Computed values

[DFT (PBE)] RuTiS4 [Cmmm], at 2.5 GPa: density of states within about 0.2 eV of the Fermi level = 0.614 states/eV per atom
[DFT (PBE)] fluorite-type PtGa2 [Fm-3m], fixed PtAl2 cell: density of states within about 0.2 eV of the Fermi level = 0.372 states/eV per atom, mean Fermi velocity = 10.76 10⁵ m/s